DFT results

A nanosheet of rhombohedral bismuth triiodide in R-3 (1 layer) was studied in PBE+D3(BJ), where its mean distance to the nearest neighbour equals 3.097 Å, its height between the outermost atoms equals 3.646 Å and its lattice constant a equals 7.540 Å.
Within PBEsol, rutile-type iridium oxide(100) surface (4.5 Å film) is found to have a mean distance to the nearest neighbour of 1.944 Å, a distance between the film's outermost nuclei of 4.038 Å and a shortest distance between two atoms of 1.942 Å.
Within PBEsol, Pd2Ni3(100) surface in C2/m (11.0 Å film) is found to have a mean distance to the nearest neighbour of 2.488 Å, a distance between the film's outermost nuclei of 9.980 Å and a shortest distance between two atoms of 2.454 Å.
Within r2SCAN, the (110) surface of MoRuSi in F-43m (8.1 Å film) is found to have a mean distance to the nearest neighbour of 2.422 Å, a distance between the film's outermost nuclei of 6.048 Å and a shortest distance between two atoms of 2.390 Å.
Within PBE, HfWO4(100) surface in P21 (9.9 Å film) is found to have a mean distance to the nearest neighbour of 2.020 Å, a distance between the film's outermost nuclei of 9.147 Å and a shortest distance between two atoms of 1.901 Å.
Within r2SCAN, a nanosheet of Hf3ZrSe8 is found to have a mean distance to the nearest neighbour of 2.671 Å, a height between the outermost atoms of 3.117 Å, a lattice constant a of 3.780 Å, a lattice constant b of 13.08 Å and a mean distance from Se to its 3 nearest neighbours of 2.677 Å.
The (010) surface of YSc3InN5 in Imm2 (4.6 Å film) was studied in PBEsol, where its mean distance to the nearest neighbour equals 2.176 Å, its distance between the film's outermost nuclei equals 2.726 Å and its shortest distance between two atoms equals 2.084 Å.
Within r2SCAN, O3-type sodium chromium disulfide(11-20) surface in R-3m (3.5 Å film) is found to have a mean distance to the nearest neighbour of 2.397 Å, a distance between the film's outermost nuclei of 1.978 Å and a shortest distance between two atoms of 2.272 Å.
A sheet of CoNiBr4 in C2/m (1 layer) was studied in rev-vdW-DF2, where its mean distance to the nearest neighbour equals 2.541 Å, its height between the outermost atoms equals 2.861 Å, its lattice constant a equals 3.645 Å and its lattice constant b equals 6.386 Å.
Within PBE, t-hafnia(101) surface (11.9 Å film) is found to have a mean distance to the nearest neighbour of 2.083 Å, a distance between the film's outermost nuclei of 10.51 Å and a shortest distance between two atoms of 2.054 Å.
The (010) surface of Mg2Cu in Fddd (6.7 Å film) was studied in r2SCAN, where its mean distance to the nearest neighbour equals 2.593 Å, its distance between the film's outermost nuclei equals 5.942 Å and its shortest distance between two atoms equals 2.492 Å.
Within PBEsol, a (0001) film of Al2O3 (about 9 Å thick, with Ga for the outermost Al) is found to have a mean distance to the nearest neighbour of 1.820 Å, a height between the outermost atoms of 6.888 Å and a distance from a replaced site to the nearest atom of the rest of the film of 1.761 Å.
Within PBE+D3(BJ), a nanosheet of beta-gallium selenide in P63/mmc (1 layer) is found to have a mean distance to the nearest neighbour of 2.462 Å, a height between the outermost atoms of 4.816 Å and a lattice constant a of 3.770 Å.
Within PBE, C40 HfSn2(0001) surface (5.1 Å film) is found to have a mean distance to the nearest neighbour of 2.908 Å, a distance between the film's outermost nuclei of 2.829 Å and a shortest distance between two atoms of 2.908 Å.
Within PBEsol, the (010) surface of MnFeB2 in Pmc21 (12.1 Å film) is found to have a mean distance to the nearest neighbour of 1.936 Å, a distance between the film's outermost nuclei of 10.91 Å and a shortest distance between two atoms of 1.703 Å.
Within PBE, MnP-type palladium monosilicide(010) surface in Pnma (3.5 Å film) is found to have a mean distance to the nearest neighbour of 2.352 Å, a distance between the film's outermost nuclei of 1.450 Å and a shortest distance between two atoms of 2.352 Å.
B20 manganese monosilicide(001) surface in P213 (4.5 Å film) was studied in PBEsol, where its mean distance to the nearest neighbour equals 2.333 Å, its distance between the film's outermost nuclei equals 2.983 Å and its shortest distance between two atoms equals 2.302 Å.
barium disilicide(11-20) surface in P6/mmm (8.2 Å film) was studied in PBEsol, where its mean distance to the nearest neighbour equals 2.720 Å, its distance between the film's outermost nuclei equals 6.701 Å and its shortest distance between two atoms equals 2.361 Å.
Within PBEsol, tantalum tetratelluride(110) surface in P4/mcc (9.2 Å film) is found to have a mean distance to the nearest neighbour of 2.826 Å, a distance between the film's outermost nuclei of 8.346 Å and a shortest distance between two atoms of 2.812 Å.
Within PBEsol, Rb2Se3(110) surface in Cmc21 (18.7 Å film) is found to have a mean distance to the nearest neighbour of 2.790 Å, a distance between the film's outermost nuclei of 17.79 Å and a shortest distance between two atoms of 2.380 Å.
A (010)-oriented slab of InAlN2 (about 12 Å thick (on the ordered crystal's own axes), with Sc for the outermost In) was studied in PBEsol, where its mean distance to the nearest neighbour equals 1.947 Å, its height between the outermost atoms equals 9.260 Å and its distance from a replaced site to the nearest atom of the rest of the film equals 1.996 Å.
A nanosheet of indium monoselenide in R3m (1 layer) was studied in PBE+D3(BJ), where its mean distance to the nearest neighbour equals 2.656 Å, its height between the outermost atoms equals 5.385 Å and its lattice constant a equals 4.013 Å.
TiAu3(100) surface in I4/mmm (8.5 Å film) was studied in PBE, where its mean distance to the nearest neighbour equals 2.779 Å, its distance between the film's outermost nuclei equals 6.497 Å and its shortest distance between two atoms equals 2.708 Å.
Within PBE, B1 gadolinium nitride(001) surface (19.9 Å film) is found to have a mean distance to the nearest neighbour of 2.428 Å, a distance between the film's outermost nuclei of 17.33 Å and a shortest distance between two atoms of 2.361 Å.